Calculated properties

ZnGeO₂ (C2/m), 1.5 GPa | optB88-vdW | V/N 12.2 Å³/atom
bismuth oxyselenide (I4/mmm), uniaxial strain ∥ [001]: -1.6% | DFT (PBEsol) | average strain perpendicular to the loading direction 0.331 %
MgCdPb2O4 (P4mm) | WC | calculated smallest valence-to-conduction band gap at the same k-point 1.685 eV
zinc tin arsenide (I-42d), cell parameters taken from ZnGeAs₂ | DFT (PBEsol) | Voigt–Reuss–Hill shear modulus 33.07 GPa | aggregate Young's modulus Y (VRH) 89.36 GPa | elastic constant C11 128.1 GPa | elastic constant C12 85.52 GPa | elastic constant C13 86.91 GPa; vs expt.: unstrained ZnSnAs2 (I-42d): Young's modulus 97.7 GPa
La₂Y₂Si₃ (P-6m2), 1.5 GPa | r2SCAN meta-GGA | density of electronic states g(E) within roughly 0.2 eV on either side of the Fermi level 0.967 states/eV per atom
RhCo3Ni4Al8 (P4/mmm) | DFT-LDA | formation energy per atom -0.73 eV per atom
B2 ruthenium aluminide | DFT (PBE) (remark: without LO-TO splitting) | highest optical phonon frequency at Γ 308 1/cm
Ga₂AlN₃ (P3m1) | DFT (PBE) | hole conductivity effective mass (directional harmonic mean) 0.588 m₀
CdCu₃O₄ (P3m1) | PW91 | net magnetization 0.03 μ_B/atom
HfVN₂ (P4/mmm), FM | DFT (PBEsol) | V/N 10.1 Å³/atom
LiGd₂ZnIn₂ (P-6m2) | PET-OMat-S (machine-learned potential) | Voigt–Reuss–Hill shear modulus 26.34 GPa | aggregate Young's modulus Y (VRH) 66.24 GPa | elastic constant C11 97.24 GPa | elastic constant C12 27.76 GPa | elastic constant C13 32.28 GPa | elastic constant C33 49.62 GPa
chromium dibromide (C2/m), 3 GPa | HSE06 hybrid DFT (remark: not the ground state) | maximum atom-resolved spin moment 3.568 Bohr magnetons
KScZr₂O₆ (P4/mmm) | DFT (PBEsol) (remark: without LO-TO splitting) | highest optical phonon frequency at Γ 830 1/cm
TiSi₂O₆ (C2) | DFT (PBE) | D_calc 2.399 g cm⁻³ | average nearest-neighbor distance ⟨d_NN⟩ 1.653 angstrom | a-axis length 9.480 angstrom | cell length b 5.059 angstrom | unit cell dimension c 5.775 angstrom | cell angle beta (conventional cell) 91.16 degrees
ordered Mg₀.₅Zn₀.₅O (P3m1), +1% (0001) biaxial strain | r2SCAN meta-GGA | V/N 11.9 Å³/atom
ordered Sn₀.₂Si₀.₃Ge₀.₅ (R3m), uniaxial strain ∥ [0001]: -1.5% | DFT (PBE) | strain energy per atom 2.175 meV per atom | uniaxial stress (tension positive) -1.784 GPa
LaScSi2O7 (C2), at 16 GPa | DFT (PBEsol) | a-axis length 6.753 angstrom | cell length b 7.917 angstrom | unit cell dimension c 4.625 angstrom | D_calc 4.769 g cm⁻³ | average nearest-neighbor distance ⟨d_NN⟩ 1.711 angstrom | shortest La nearest-neighbour distance 2.315 angstrom
Co₂FeMg (P4/mmm) | EAM (force field) (remark: doubtful: it relaxed to a cell whose proportions differ from the given one's by over 8%) | B_0 113 GPa
NbMoNi6 (P-6m2) | r2SCAN+rVV10 | density of electronic states g(E) within roughly 0.2 eV on either side of the Fermi level 0.659 states/eV per atom
barium tin oxide (Imma), [001] axis strained by +1.6%, remaining dimensions unchanged | rSCAN | calculated energy gap 1.46 eV; vs expt.: unstrained BaSnO3 (Pm-3m): band gap 3.0 eV
ordered Ga₀.₇₅Al₀.₂₅As (R3m), uniaxial strain ∥ [1-100]: +1.5% | PET-OMat-S (machine-learned potential) | V/N 23.9 Å³/atom
CaAl₂HfO₆ (Imm2), uniaxial strain ∥ [100]: +2.4% | DFT (PBEsol) | calculated energy gap 4.05 eV
GaCdInO₄ (R3m), cell parameters taken from ScCdInO₄ | DFT (PBEsol) | calculated smallest valence-to-conduction band gap at the same k-point 0.397 eV
molybdenum phosphide (P6₃/mmc) | DFT-LDA | density of electronic states g(E) within roughly 0.2 eV on either side of the Fermi level 0.440 states/eV per atom